Simulation summary

According to DFT (PBEsol), ZrMoN$_2$ (Pmm2, no. 25) has a calculated bandgap of 0.0 eV.
At the DFT (r2SCAN) level, ThPd$_2$Si$_2$ (I4/mmm, no. 139) (+1.6% biaxial strain parallel to (001)) shows an a-axis length of 4.286 Å, a length of lattice vector c of 9.850 Å, a ρ of 9.194 g/cm³, a nearest-neighbor distance averaged over all atoms of 2.596 Å, a minimum first-shell distance around Si of 2.369 Å and a longest Si bond length in the first coordination shell of 2.495 Å.
According to MACE-MPA-0 (machine-learned potential), Sr$_2$ZrRuO$_6$ (I4/m, no. 87) (-1.6% biaxial strain parallel to (100)) has a ΔE vs. the undeformed cell of 5.702 meV per atom and an average of the two in-plane principal stresses (tension taken as positive) of -4.303 GPa.
According to DFT (PBEsol), CeRhZn$_2$In$_3$ (P-4m2, no. 115) has a mean density of states in a window of roughly ±0.2 eV centred on E$_F$ of 1.112 states/eV per atom, a DOS spin polarization near E$_F$ of 48.81 % and a largest on-site spin moment of 0.502 μB.